First-principles data

Task: estimate the binary-encounter-Bethe (BEB) theory on Hartree-Fock orbitals with an ωB97M-V threshold result for gaseous InO (name: indium monoxide) (remark: not checked against measurements).
Answer: total cross section for ionization by electron impact at 10 eV 0.155 Å², total cross section for ionization by electron impact at 12 eV 0.544 Å², total cross section for ionization by electron impact at 15 eV 1.24 Å², total cross section for ionization by electron impact at 20 eV 2.35 Å², total cross section for ionization by electron impact at 30 eV 3.69 Å² and total cross section for ionization by electron impact at 50 eV 5.08 Å²

Task: estimate the binary-encounter-Bethe (BEB) theory on Hartree-Fock orbitals with an ωB97M-V threshold result for gaseous SiMe(NH2)3 (name: triamino(methyl)silane) (remark: not checked against measurements).
Answer: total cross section for ionization by electron impact at 10 eV 0.116 Å², total cross section for ionization by electron impact at 12 eV 0.580 Å², total cross section for ionization by electron impact at 15 eV 1.77 Å², total cross section for ionization by electron impact at 20 eV 4.58 Å², total cross section for ionization by electron impact at 30 eV 8.90 Å² and total cross section for ionization by electron impact at 50 eV 12.6 Å²

Task: estimate the binary-encounter-Bethe (BEB) theory on Hartree-Fock orbitals with an ωB97M-V threshold result for gaseous SiH(OSiH3) (name: hydrido(siloxo)silicon) (remark: not checked against measurements).
Answer: total cross section for ionization by electron impact at 10 eV 0.254 Å², total cross section for ionization by electron impact at 12 eV 0.754 Å², total cross section for ionization by electron impact at 15 eV 1.76 Å², total cross section for ionization by electron impact at 20 eV 3.83 Å², total cross section for ionization by electron impact at 30 eV 6.73 Å² and total cross section for ionization by electron impact at 50 eV 8.74 Å²

Q: What does binary-encounter-Bethe (BEB) theory on Hartree-Fock orbitals with an ωB97M-V threshold give for gaseous SiF2(NCO) (name: difluoro(isocyanato)silicon) (remark: not checked against measurements)?
A: The total cross section for ionization by electron impact at 10 eV is 0.0242 Å², the total cross section for ionization by electron impact at 12 eV is 0.169 Å², the total cross section for ionization by electron impact at 15 eV is 0.516 Å², the total cross section for ionization by electron impact at 20 eV is 1.40 Å², the total cross section for ionization by electron impact at 30 eV is 3.86 Å² and the total cross section for ionization by electron impact at 50 eV is 6.49 Å².